Simulation summary

| Formula | System | Theory | Remark | Result |
|---|---|---|---|---|
| the reaction Ti(NH2)Br4* → TiBr4* + NH2* on N/Ti-terminated TiN(100) | - | harmonic transition-state theory on rev-vdW-DF2 | this method missed its lab check on barriers | log₁₀ of the forward rate constant k_f (s⁻¹) at 200 °C 1.0; log₁₀ of the forward rate constant k_f (s⁻¹) at 300 °C 3.1; log₁₀ of the forward rate constant k_f (s⁻¹) at 400 °C 4.5; log10 of the reverse rate constant in s⁻¹ at 300 °C, per site at unit coverages 2.0 |
| reaction Ti(CH3CH(CH3)O)* + H* → Ti* + CH3CH(CH3)OH* on Si-terminated C49-TiSi2(021) (axes a < c < b) | - | harmonic transition-state theory on optB88-vdW//rev-vdW-DF2 | the same calculation in rev-vdW-DF2 missed its lab check on barriers; only an estimate, as no saddle converged | common logarithm of the rate constant of the forward reaction in s⁻¹ per site, at 200 °C and unit coverages -12.0; common logarithm of the rate constant of the forward reaction in s⁻¹ per site, at 300 °C and unit coverages -7.7; common logarithm of the rate constant of the forward reaction in s⁻¹ per site, at 400 °C and unit coverages -4.6; log10 of the reverse rate constant in s⁻¹ at 300 °C, per site at unit coverages 10.5 |
| Al(CH3CH(CH2)CH3)3(ad) + NiCl2(ad) → Al(CH3CH(CH2)CH3)3Cl(ad) + NiCl(ad) on NiAl(110) (Al/Ni-terminated) | - | harmonic transition-state theory on rev-vdW-DF2 | this method missed its lab check on barriers; DFT didn't follow the whole path | common logarithm of the rate constant of the forward reaction in s⁻¹ per site, at 200 °C and unit coverages 4.8; common logarithm of the rate constant of the forward reaction in s⁻¹ per site, at 300 °C and unit coverages 6.2; common logarithm of the rate constant of the forward reaction in s⁻¹ per site, at 400 °C and unit coverages 7.2; log10 of the reverse rate constant in s⁻¹ at 300 °C, per site at unit coverages 8.7 |
| SiC(ads) → C(ads) + Si(ads) on Ir(211) | - | harmonic transition-state theory on r2SCAN+rVV10//rev-vdW-DF2 | the same calculation in rev-vdW-DF2 missed its lab check on barriers | log₁₀ of the forward rate constant k_f (s⁻¹) at 200 °C 8.7; log₁₀ of the forward rate constant k_f (s⁻¹) at 300 °C 9.5; log₁₀ of the forward rate constant k_f (s⁻¹) at 400 °C 10.1; log10 of the reverse rate constant in s⁻¹ at 300 °C, per site at unit coverages 1.2 |
| reaction Mo(Cp)* + H* → Mo* + CpH* on Mo(321) | - | harmonic transition-state theory on optB88-vdW//rev-vdW-DF2 | the same calculation in rev-vdW-DF2 missed its lab check on barriers; the saddle is only one stage's, and another may be higher; DFT didn't follow the whole path | common logarithm of the rate constant of the forward reaction in s⁻¹ per site, at 200 °C and unit coverages -4.5; common logarithm of the rate constant of the forward reaction in s⁻¹ per site, at 300 °C and unit coverages -1.3; common logarithm of the rate constant of the forward reaction in s⁻¹ per site, at 400 °C and unit coverages 0.9; log10 of the reverse rate constant in s⁻¹ at 300 °C, per site at unit coverages 6.4 |
| the reaction Mo(NH)Cl* → MoCl* + NH* on Mo/N-terminated β-Mo2N(001) | - | harmonic transition-state theory on r2SCAN+rVV10//rev-vdW-DF2 | the same calculation in rev-vdW-DF2 missed its lab check on barriers | log₁₀ of the forward rate constant k_f (s⁻¹) at 200 °C -1.1; log₁₀ of the forward rate constant k_f (s⁻¹) at 300 °C 1.5; log₁₀ of the forward rate constant k_f (s⁻¹) at 400 °C 3.3; log10 of the reverse rate constant in s⁻¹ at 300 °C, per site at unit coverages 6.7 |
| the reaction TiF4* + AlI2* → AlFI2* + TiF3* on Al-terminated γ-TiAl(110) | - | harmonic transition-state theory on optB88-vdW//rev-vdW-DF2 | the same calculation in rev-vdW-DF2 missed its lab check on barriers | common logarithm of the rate constant of the forward reaction in s⁻¹ per site, at 200 °C and unit coverages 6.8; common logarithm of the rate constant of the forward reaction in s⁻¹ per site, at 300 °C and unit coverages 7.9; common logarithm of the rate constant of the forward reaction in s⁻¹ per site, at 400 °C and unit coverages 8.7; log10 of the reverse rate constant in s⁻¹ at 300 °C, per site at unit coverages 12.2 |
| dissociation of adsorbed NiO(CH2CHCH2) into adsorbed Ni(CH2CHCH2) and O on Ni(111) | - | harmonic transition-state theory on optB88-vdW//rev-vdW-DF2 | the same calculation in rev-vdW-DF2 missed its lab check on barriers; the saddle has no imaginary mode on a rigid slab | log₁₀ of the forward rate constant k_f (s⁻¹) at 200 °C 8.9; log₁₀ of the forward rate constant k_f (s⁻¹) at 300 °C 9.6; log₁₀ of the forward rate constant k_f (s⁻¹) at 400 °C 10.1; log10 of the reverse rate constant in s⁻¹ at 300 °C, per site at unit coverages 9.9 |
| reaction Hacac* → acac* + H* on Al-terminated RuAl(100) | Hacac: acetylacetone (enol), acac: acetylacetonate | harmonic transition-state theory on rev-vdW-DF2 | this method missed its lab check on barriers | log₁₀ of the forward rate constant k_f (s⁻¹) at 200 °C 2.1; log₁₀ of the forward rate constant k_f (s⁻¹) at 300 °C 4.0; log₁₀ of the forward rate constant k_f (s⁻¹) at 400 °C 5.4; log10 of the reverse rate constant in s⁻¹ at 300 °C, per site at unit coverages 2.0; log10 of the reactive sticking probability at 300 °C 0.0 |
| CCHCHCHCCHCHC* → CHCHCHC* + CCHCHC* on Rh(111) precovered with 3.0 I atoms/nm² | surface cell area 1.01 nm² | harmonic transition-state theory on RPBE//rev-vdW-DF2 | - | log₁₀ of the forward rate constant k_f (s⁻¹) at 200 °C 4.3; log₁₀ of the forward rate constant k_f (s⁻¹) at 300 °C 6.0; log₁₀ of the forward rate constant k_f (s⁻¹) at 400 °C 7.2; log10 of the reverse rate constant in s⁻¹ at 300 °C, per site at unit coverages 1.3 |
| SiN(CH3)2* + H* → HN(CH3)2* + Si* step on the Si-terminated (110) facet of Mo5Si3 | - | harmonic transition-state theory on r2SCAN+rVV10//rev-vdW-DF2 | the same calculation in rev-vdW-DF2 missed its lab check on barriers; the saddle is only one stage's, and another may be higher; DFT didn't follow the whole path | common logarithm of the rate constant of the forward reaction in s⁻¹ per site, at 200 °C and unit coverages -8.5; common logarithm of the rate constant of the forward reaction in s⁻¹ per site, at 300 °C and unit coverages -4.8; common logarithm of the rate constant of the forward reaction in s⁻¹ per site, at 400 °C and unit coverages -2.2; log10 of the reverse rate constant in s⁻¹ at 300 °C, per site at unit coverages 4.7 |
| CH3_ad → CH2_ad + H_ad on Ru(0001) with a pre-existing CH3 adlayer of density 6.9 nm⁻² | surface cell area 1.02 nm² | harmonic transition-state theory on r2SCAN+rVV10//rev-vdW-DF2 | the same calculation in rev-vdW-DF2 missed its lab check on clean surfaces' barriers | log₁₀ of the forward rate constant k_f (s⁻¹) at 200 °C 6.6; log₁₀ of the forward rate constant k_f (s⁻¹) at 300 °C 7.7; log₁₀ of the forward rate constant k_f (s⁻¹) at 400 °C 8.5; log10 of the reverse rate constant in s⁻¹ at 300 °C, per site at unit coverages 8.2 |
| reaction Al(CH3)2(Cp)* → Al(CH3)2* + (Cp)* on Al/Co-terminated CoAl(110) | - | harmonic transition-state theory on optB88-vdW//rev-vdW-DF2 | the same calculation in rev-vdW-DF2 missed its lab check on barriers; a lower path, on which other bonds change too, may exist; further bonds break past the saddle | log₁₀ of the forward rate constant k_f (s⁻¹) at 200 °C 10.7; log₁₀ of the forward rate constant k_f (s⁻¹) at 300 °C 11.1; log₁₀ of the forward rate constant k_f (s⁻¹) at 400 °C 11.3; log10 of the reverse rate constant in s⁻¹ at 300 °C, per site at unit coverages 2.7; log10 of the reactive sticking probability at 300 °C 0.0 |
| chlorination of AlI3* to AlClI3* by adsorbed scandocene chloride leaving Cp2Sc* on the Al/Sc-terminated (111) face of Al3Sc | - | harmonic transition-state theory on rev-vdW-DF2 | this method missed its lab check on barriers; further bonds break past the saddle | common logarithm of the rate constant of the forward reaction in s⁻¹ per site, at 200 °C and unit coverages 4.5; common logarithm of the rate constant of the forward reaction in s⁻¹ per site, at 300 °C and unit coverages 5.9; common logarithm of the rate constant of the forward reaction in s⁻¹ per site, at 400 °C and unit coverages 6.9; log10 of the reverse rate constant in s⁻¹ at 300 °C, per site at unit coverages 12.9 |
| surface decomposition of CH2CHCHCH2* to CH2CHCHCH* + H* on the Si termination of tetragonal-phase MoSi2(112) | - | harmonic transition-state theory on RPBE//rev-vdW-DF2 | - | log₁₀ of the forward rate constant k_f (s⁻¹) at 200 °C -4.2; log₁₀ of the forward rate constant k_f (s⁻¹) at 300 °C -1.2; log₁₀ of the forward rate constant k_f (s⁻¹) at 400 °C 0.9; log10 of the reverse rate constant in s⁻¹ at 300 °C, per site at unit coverages 1.4; log10 of the reactive sticking probability at 300 °C -7.5 |
| decomposition of adsorbed Al(CH3CH(CH2)CH3)3Cl to adsorbed Al(CH3CH(CH2)CH3)2Cl and adsorbed CH3CH(CH2)CH3 on Al3Ta(110) with Al termination | - | harmonic transition-state theory on RPBE//rev-vdW-DF2 | an earlier saddle may be higher; only an estimate, as no saddle converged; further bonds break past the saddle | log₁₀ of the forward rate constant k_f (s⁻¹) at 200 °C 6.9; log₁₀ of the forward rate constant k_f (s⁻¹) at 300 °C 8.0; log₁₀ of the forward rate constant k_f (s⁻¹) at 400 °C 8.7 |
| SiH3CH3* -> SiH2CH3* + H* on RhSi(011) with the MnP structure, Si-terminated, in the b < a < c setting | - | harmonic transition-state theory on rev-vdW-DF2 | this method missed its lab check on barriers | log₁₀ of the forward rate constant k_f (s⁻¹) at 200 °C 12.0; log₁₀ of the forward rate constant k_f (s⁻¹) at 300 °C 12.1; log₁₀ of the forward rate constant k_f (s⁻¹) at 400 °C 12.2; log10 of the reverse rate constant in s⁻¹ at 300 °C, per site at unit coverages 3.8; log10 of the reactive sticking probability at 300 °C -0.1 |
| the reaction CH3CHCH2* → CH3CHCH* + H* on Co(0001) | - | harmonic transition-state theory on rev-vdW-DF2 | this method missed its lab check on barriers | log₁₀ of the forward rate constant k_f (s⁻¹) at 200 °C 9.2; log₁₀ of the forward rate constant k_f (s⁻¹) at 300 °C 10.0; log₁₀ of the forward rate constant k_f (s⁻¹) at 400 °C 10.5; log10 of the reverse rate constant in s⁻¹ at 300 °C, per site at unit coverages 8.7; log10 of the reactive sticking probability at 300 °C 0.0 |
| dissociation of adsorbed HCOOH into adsorbed HCOO and H on W(110) | - | harmonic transition-state theory on optB88-vdW//rev-vdW-DF2 | the same calculation in rev-vdW-DF2 missed its lab check on barriers | log₁₀ of the forward rate constant k_f (s⁻¹) at 200 °C 6.5; log₁₀ of the forward rate constant k_f (s⁻¹) at 300 °C 7.7; log₁₀ of the forward rate constant k_f (s⁻¹) at 400 °C 8.5; log10 of the reverse rate constant in s⁻¹ at 300 °C, per site at unit coverages -2.5; log10 of the reactive sticking probability at 300 °C 0.0 |
| H–O bond scission of OH* to H* + O* over the Ni/Si termination of NiSi(111) | - | harmonic transition-state theory on RPBE//rev-vdW-DF2 | - | log₁₀ of the forward rate constant k_f (s⁻¹) at 200 °C 1.8; log₁₀ of the forward rate constant k_f (s⁻¹) at 300 °C 3.6; log₁₀ of the forward rate constant k_f (s⁻¹) at 400 °C 4.9; log10 of the reverse rate constant in s⁻¹ at 300 °C, per site at unit coverages 0.8 |
| Al(CH3)2Cl* + CuI* → Al(CH3)2ClI* + Cu* on θ-CuAl2(001) (Al termination) | - | harmonic transition-state theory on RPBE//rev-vdW-DF2 | only an estimate, as no saddle converged | common logarithm of the rate constant of the forward reaction in s⁻¹ per site, at 200 °C and unit coverages 2.6; common logarithm of the rate constant of the forward reaction in s⁻¹ per site, at 300 °C and unit coverages 4.1; common logarithm of the rate constant of the forward reaction in s⁻¹ per site, at 400 °C and unit coverages 5.1 |
| dissociation of adsorbed PtF4 into adsorbed PtF3 and an adsorbed F atom on Si-terminated PtSi(011) (axes b < a < c) | - | harmonic transition-state theory on rev-vdW-DF2 | this method missed its lab check on barriers; further bonds break past the saddle | log₁₀ of the forward rate constant k_f (s⁻¹) at 200 °C 12.2; log₁₀ of the forward rate constant k_f (s⁻¹) at 300 °C 12.3; log₁₀ of the forward rate constant k_f (s⁻¹) at 400 °C 12.4; log10 of the reverse rate constant in s⁻¹ at 300 °C, per site at unit coverages -2.0 |
| decomposition of adsorbed SiH3N(C(CH3)(NCH3))(CH3) to adsorbed N,N'-dimethylacetamidinate and adsorbed SiH3 over Si-terminated CoSi2(111) | Me-amd: N,N'-dimethylacetamidinate | harmonic transition-state theory on r2SCAN+rVV10//rev-vdW-DF2 | the same calculation in rev-vdW-DF2 missed its lab check on barriers | log₁₀ of the forward rate constant k_f (s⁻¹) at 200 °C 5.2; log₁₀ of the forward rate constant k_f (s⁻¹) at 300 °C 6.3; log₁₀ of the forward rate constant k_f (s⁻¹) at 400 °C 7.2; log10 of the reverse rate constant in s⁻¹ at 300 °C, per site at unit coverages -5.4; log10 of the reactive sticking probability at 300 °C -2.5 |
| SiHI2* → SiI2* + H* on the Si-terminated Mo3Si(110) surface | - | harmonic transition-state theory on optB88-vdW//rev-vdW-DF2 | the same calculation in rev-vdW-DF2 missed its lab check on barriers | log₁₀ of the forward rate constant k_f (s⁻¹) at 200 °C 6.1; log₁₀ of the forward rate constant k_f (s⁻¹) at 300 °C 7.3; log₁₀ of the forward rate constant k_f (s⁻¹) at 400 °C 8.2; log10 of the reverse rate constant in s⁻¹ at 300 °C, per site at unit coverages 9.5 |
| reaction of adsorbed IrH(PF3)4 with adsorbed H to give adsorbed Ir(PF3)4 and H2 on silicon-terminated IrSi(011) (lattice constants b < a < c) | - | harmonic transition-state theory on r2SCAN+rVV10//rev-vdW-DF2 | the same calculation in rev-vdW-DF2 missed its lab check on barriers | common logarithm of the rate constant of the forward reaction in s⁻¹ per site, at 200 °C and unit coverages 2.6; common logarithm of the rate constant of the forward reaction in s⁻¹ per site, at 300 °C and unit coverages 4.5; common logarithm of the rate constant of the forward reaction in s⁻¹ per site, at 400 °C and unit coverages 5.7; log10 of the reverse rate constant in s⁻¹ at 300 °C, per site at unit coverages 3.9 |
| SiH2F* → SiHF* + H* on the Si-terminated TaSi2(10-12) surface | - | harmonic transition-state theory on r2SCAN+rVV10//rev-vdW-DF2 | the same calculation in rev-vdW-DF2 missed its lab check on barriers; the surface itself rearranges | log₁₀ of the forward rate constant k_f (s⁻¹) at 200 °C 10.8; log₁₀ of the forward rate constant k_f (s⁻¹) at 300 °C 11.1; log₁₀ of the forward rate constant k_f (s⁻¹) at 400 °C 11.4; log10 of the reverse rate constant in s⁻¹ at 300 °C, per site at unit coverages 7.7 |
| reaction AlCpI* → AlI* + (Cp)* on Al-terminated Al3Ti(110) | - | harmonic transition-state theory on rev-vdW-DF2 | this method missed its lab check on barriers | log₁₀ of the forward rate constant k_f (s⁻¹) at 200 °C 6.9; log₁₀ of the forward rate constant k_f (s⁻¹) at 300 °C 7.9; log₁₀ of the forward rate constant k_f (s⁻¹) at 400 °C 8.6; log10 of the reverse rate constant in s⁻¹ at 300 °C, per site at unit coverages 10.7 |
| reaction Co(Cp)* → Co* + (Cp)* on Co/Si-terminated CoSi(100) | - | harmonic transition-state theory on RPBE//rev-vdW-DF2 | a much lower path may exist; DFT didn't follow the whole path | log₁₀ of the forward rate constant k_f (s⁻¹) at 200 °C -9.6; log₁₀ of the forward rate constant k_f (s⁻¹) at 300 °C -5.5; log₁₀ of the forward rate constant k_f (s⁻¹) at 400 °C -2.7; log10 of the reverse rate constant in s⁻¹ at 300 °C, per site at unit coverages 8.2 |
| the reaction Ta(NH)Br4* → Ta(NH)Br3* + Br* on N-terminated ε-TaN(10-11) | - | harmonic transition-state theory on r2SCAN+rVV10//rev-vdW-DF2 | the same calculation in rev-vdW-DF2 missed its lab check on barriers | log₁₀ of the forward rate constant k_f (s⁻¹) at 200 °C 11.9; log₁₀ of the forward rate constant k_f (s⁻¹) at 300 °C 12.0; log₁₀ of the forward rate constant k_f (s⁻¹) at 400 °C 12.0; log10 of the reverse rate constant in s⁻¹ at 300 °C, per site at unit coverages 1.9 |
| CH2CHCH2* → CH2CCH2* + H* on the Si-terminated NiSi2(111) surface | - | harmonic transition-state theory on r2SCAN+rVV10//rev-vdW-DF2 | the same calculation in rev-vdW-DF2 missed its lab check on barriers | log₁₀ of the forward rate constant k_f (s⁻¹) at 200 °C 2.2; log₁₀ of the forward rate constant k_f (s⁻¹) at 300 °C 4.2; log₁₀ of the forward rate constant k_f (s⁻¹) at 400 °C 5.6; log10 of the reverse rate constant in s⁻¹ at 300 °C, per site at unit coverages 3.3 |